We ran SevenNet-0 (machine-learned potential) on Sn2PbC3 (P3m1) (-1% uniaxial strain along [0001]) and found that its volume is 17.0 A^3/atom.